Calculations on a Si atom (bonded to 2 O and 2 C; one of 4 alike) of gaseous octamethylcyclotetrasiloxane (OMCTS) (isolated molecule) with RPBE ΔSCF on r2SCAN+rVV10 geometries yield a Si 2p3/2 XPS binding energy on the vacuum scale with single-line experimental calibration of 106.72 eV and a silicon 2p3/2 core-electron binding energy shift (ΔCEBE) from Si bonded to 4 H in gaseous SiH4 of -0.38 eV.
With r2SCAN+rVV10, we obtain for single K atom on freestanding 1T-ZrS2 monolayer with two S vacancies at nearest sites on opposite faces (where it lands) (remark: the spin state depends on the k-mesh) an atomic moment of potassium by Hirshfeld analysis of 0.03 μ_B and a total magnetization of 1 μ_B.
Calculations on the gas-phase reaction GaCl2(OtBu) → GaCl2 + OtBu with a collision-limit estimate on PBE0-D3(BJ) (remark: not checked against measurements) yield an upper-bound log10 k(p→∞) at 200 °C, with k in s⁻¹ of -18.4, an upper-bound log10 k(p→∞) at 300 °C, with k in s⁻¹ of -11.8 and an upper-bound log10 k(p→∞) at 400 °C, with k in s⁻¹ of -7.1.
With r2SCAN+rVV10 with its own Born charges and ε∞, we obtain for rutile TiO2 with 1 Be for Ti and 1 O vacancy in 8 formula units (lowest arrangement found, stress-free, space group P1, the ideal rutile cell's axes a ≤ b, single domain at 0 K and fixed strain) (remark: this method missed its lab check; the cell is polar, so this may be a frozen ferroelectric's response; undoped rutile TiO2 comes out much too soft) a static dielectric tensor component εaa of 43.3, a b-axis static dielectric constant of 46.0 and a c-axis static κ of 50.4.
Calculations on Ru(10-15): cyclo[C(CH2CH3)CH2CH2CH2CH2]* → cyclo[C(CH2CH3)CH2CH2CH2CH]* + H* with harmonic transition-state theory on optB88-vdW//rev-vdW-DF2 (remark: the same calculation in rev-vdW-DF2 missed its lab check on barriers) yield a log10 k_fwd (s⁻¹) at 200 °C of 13.0, a log10 k_fwd (s⁻¹) at 300 °C of 13.1, a log10 k_fwd (s⁻¹) at 400 °C of 13.1 and a log10 of the backward rate constant in site⁻¹ s⁻¹ at 300 °C and unit coverages of 6.2.
With r2SCAN+rVV10, we obtain for Ba,W-codoped polar orthorhombic ZrO2 (Pca2₁) with 6.25% Ba and 6.25% W on the cation sites (stress-free, one quasi-random Zr28Ba2W2O64 cell) (remark: not checked against measurements) an ε∞ (mean) of 5.08.
With r2SCAN, we obtain for slip by 1/6[11-2] on (111) in InP in F-43m (in the glide set, under 3% compressive strain along the plane's normal, counting the work against that constant stress) (remark: not checked against measurements) a γus (normal relaxation only) of 1224 mJ/m², a u_max/u_slip on the γ-line, with relaxation only perpendicular to the slip plane of 0.5, a peak restoring shear stress from the GSFE curve, normal-only relaxation of 16.57 GPa and a γ-surface energy at the full slip vector, atoms relaxed only perpendicular to the slip plane of 27.9 mJ/m².
With HSE06, we obtain for C on Si's site next to a vacancy of N in β-Si3N4 in P63/m (charge -2, spin 1/2, on the N site with 3 Si at a mean 1.74 Å, about C1 symmetry, nucleus: N with 1 C at 1.47 Å and 2 Si at 1.74 to 1.76 Å, 1.47 Å from the atom with the most spin) a l = 1 component of the spin population in the atom's PAW sphere of 0.020 electrons.
With r2SCAN+rVV10, we obtain for a vacuum-separated ZrO2 (100) slab containing 6 cation planes and constructed from the antipolar orthorhombic structure (space group Pbca) (indexed on a 10.1 × 5.3 × 5.1 Å cell, with 2 HCl taken up on each face per 27 Å² cell) (remark: not checked against measurements) a mean cation–chlorine bond length for 1-fold coordinated surface chlorine of 2.41 angstrom, a mean QTAIM charge of surface chlorine bonded to 1 cation of -0.63 e, an average surface M–O_4c bond length of 2.18 angstrom, an average Bader charge on surface O atoms bonded to 4 cations of -1.34 e, a mean cation–OH bond distance for 2-fold coordinated OH at the surface of 2.17 angstrom and a mean net Bader charge of OH bridging 2 cations at the surface of -0.68 e.
With PBE0-D4//rev-vdW-DF2, we obtain for solid In(C7H13N2)(Me)2 (C7H13N2 has SMILES CN=C(C)C=C(C)[N-]C) (molecular crystal, space group P21212, hypothetical packing copied from the Al analogue) (remark: the same calculation in rev-vdW-DF2 missed its lab check on differences between like compounds; the real compound may be bridged, and far less volatile) a static energy of sublimation ΔE_sub, phonons and molecular vibrations excluded of 92.2 kJ/mol, a ΔH_sub(298 K) of 85.6 kJ/mol and a D4 contribution to ΔE_sub (static) of 93.2 kJ/mol.
Calculations on dissociative electron attachment to gas-phase LuH2 yielding H⁻ and LuH with CCSD(T)//ωB97X-D3(BJ) (remark: not checked against measurements) yield a thermochemical onset at 0 K of 1.44 eV.
With r2SCAN, we obtain for an In atom (neighbours O at 2.06, 2.07, 2.07 and 2.07 Å; nearest metal Zn at 3.12 Å; 2.58 Å from the defect) at an O vacancy (charge +1; the missing O was bonded to 2 In and 1 Ga; nearest metals In at 2.1 Å, Ga at 2.5 Å, In at 2.6 Å, Zn at 3.1 Å and In at 4.0 Å) in a-In–Ga–Zn–O with cation ratio In:Ga:Zn = 1:1:2 (remark: not checked against measurements; a learned potential made the glass; this method's Ga and In couplings were 30 to 70% too small in two measured radicals; the isotropic part lacks core polarization; this form is never the stable one in HSE06) an isotropic hyperfine constant A_iso of ¹¹⁵In of 159 MHz, a principal ¹¹⁵In hyperfine coupling constant of least magnitude of 143 MHz, an A_mid(¹¹⁵In) (hyperfine principal value of intermediate magnitude) of 145 MHz and a largest-magnitude principal value of the ¹¹⁵In hyperfine tensor of 188 MHz.
Calculations on tetragonal (P42/nmc) HfO2 co-doped with 6.25 at.% In and 6.25 at.% Nb (cation basis) (stress-free, one quasi-random Hf28In2Nb2O64 cell) with PBEsol (remark: not checked against measurements; the tetragonal cell is distorted, and is tetragonal only on average) yield an ε∞ (mean) of 5.23.
Calculations on the reaction [C5H9O2]* + Hf(NMe2)4 → NMe2* + [C5H9O2]Hf(NMe2)3 (Hf(NMe2)4 = tetrakis(dimethylamido)hafnium) at a full inhibitor layer of pivalic acid (bound by tBuCOOH + OH* → C5H9O2* + H2O; 2.8 per nm²) on amorphous SiO2 with 4.1 OH per nm² (1.45 nm² cell, gas at 10 Pa) with transition-state theory on rev-vdW-DF2//r2SCAN+rVV10 (remark: not checked against measurements; an unconfirmed saddle; one patch of a glass that a learned potential made; the slab has a lower form; with estimated vibrations) yield a log k (base 10, k in s⁻¹) for the surface reaction from the adsorbed state at 250 °C of -10.8.
Calculations on Ru_i in amorphous GeSe2 (mean over cells' lowest sites) with r2SCAN (remark: not checked against measurements; a learned potential made the glass; the guest binds to a flaw of the glass in some cells; charge or spin leaves the guest in some cells; inside a band) yield a (+3/+2) level relative to the valence band maximum of -0.74 eV.
With ωB97X-D3(BJ), we obtain for the bimolecular oxidative-addition reaction between Ru(CH2CHCHCH2)(CO)2(g) and SiH2Cl2(g) producing Ru(CH2CHCHCH2)(SiH2Cl)Cl(CO)2(g) a Hirshfeld stockholder charge of the first reactant's ruthenium atom of 0.31 e, a Si–Cl bond length (reacting bond, second reactant) of 2.04 angstrom, a Mayer bond order (MBO) of the reactive Si–Cl bond in the second reactant of 1.18 and a net atomic charge of Si in the second reactant from Hirshfeld analysis of 0.35 e.
Calculations on a nickel interstitial defect (Ni_i) in anosovite-type Ta3N5 with HSE06 yield a minimum Ni–N interatomic distance in charge state +2 of 2.15 angstrom and a minimum Ni–N interatomic distance in charge state +1 of 1.97 angstrom.
Calculations on an adatom of Ti on free-standing monolayer GaS with HSE06 (remark: not checked against measurements) yield a charge-neutral formation energy, hcp Ti reference of 2.09 eV.
With B3LYP-D4/C-PCM, we obtain for the first transition state in the aqueous cleavage of the In-O bond of In(OH)2(H2O)-OZn(OH)(H2O)2 (a cluster model of an oxide of In, Ga, Zn or Sn, such as IGZO or ITO) by F⁻ (3 further explicit waters, etchant at 1 mol/L, a path on which the metal first binds the new group; at this point: In-F forms) an In–O distance to the leaving group of 2.125 angstrom, a magnitude of the unstable-mode frequency of 68 cm⁻¹, a length of the forming In–F bond of 3.033 angstrom and a bond angle between the attacking and departing groups of 76 deg.
Calculations on gaseous IrHF4 with ωB97M-V//PBE0-D3(BJ) (remark: spin-orbit coupling is treated only roughly; a ground state's spin is unsure) yield a spin multiplicity 2S+1 of the electronic ground state of 3.
Calculations on the Cl_N defect in an MIM stack of orthorhombic Hf0.5Zr0.5O2 between TiN(111) electrodes with an excess of 5.6 O/nm² (0.9 Å inside the electrode from interface 1, at a site bonded to 6 Ti, 6.3×10¹³ per cm²) with HSE06 (remark: one site in one model; run without spin; not checked against measurements) yield an E_f at the electrode's EF (Cl2 and N2 molecule references) of 4.43 eV.
Calculations on beta-PtI2 in #14 with rev-vdW-DF2 (remark: not checked against measurements) yield a Gibbs formation energy at 200 °C under 1 bar I2, from solid Pt, harmonic phonons of -0.107 eV atom⁻¹, a Gibbs formation energy at 300 °C under 1 bar I2, from solid Pt, harmonic phonons of -0.054 eV atom⁻¹ and a Gibbs formation energy at 400 °C under 1 bar I2, from solid Pt, harmonic phonons of -0.002 eV atom⁻¹.
Calculations on polar orthorhombic (Pca21) ZrO2 with Lu on 18.8% of the cation sites and compensating vacancies on 4.69% of the O sites (stress-free, one quasi-random Zr26Lu6O61 cell) with r2SCAN (remark: not checked against measurements; the polar phase is strongly distorted) yield a bulk modulus (Voigt–Reuss–Hill average) of 190 GPa and a VRH shear modulus of 82 GPa.
With RPBE ΔSCF on r2SCAN+rVV10 geometries, we obtain for a C atom (in C3H7Cl2Si; bonded to 3 H and C) of reacted Si(nPr)Cl3 (split into C3H7Cl2Si (on Cu) and Cl (on Cu)) on bare Cu(111) (coverage 1.14 per nm²) (remark: not checked against measurements; other products may be lower; the hole is probably overscreened in this small cell; a charge-transfer final state, so the main line may lie higher) a core-level C 1s binding-energy shift (relative to C bonded to 3 H and C in gaseous Si(nPr)Cl3, after adding the adsorbate-free surface's work function) of -1.56 eV.